r2SCAN gives orthorhombic TiNbAl2 (space group Pmn2_1) a density of 4.943 g/cm3, a mean NN distance of 2.728 Å, a unit-cell parameter a of 4.582 Å, a b-axis length of 5.224 Å, a c lattice constant of 5.465 Å and a mean bond length at the Ti site for 12-fold coordination of 2.862 Å.
r2SCAN predicts that orthorhombic Sr2Au (space group Cmce) has a density of 4.852 g/cm3, a mean NN distance of 3.103 Å, a unit-cell parameter a of 4.579 Å, a b-axis length of 7.665 Å, a c lattice constant of 14.52 Å and a mean Sr-site bond distance (CN = 3) of 3.117 Å.
HSE06 gives CsMg2Cd2P3 (space group R-3m) a density of 4.054 g/cm3, a mean NN distance of 2.691 Å, a unit-cell parameter a of 4.341 Å, a c lattice constant of 37.60 Å and a mean Cs-site bond distance (CN = 12) of 3.834 Å.
PBEsol gives tetragonal VAl2F4 (space group I4/mmm) a density of 2.492 g/cm3, a mean NN distance of 1.825 Å, a unit-cell parameter a of 3.818 Å and a c lattice constant of 16.54 Å.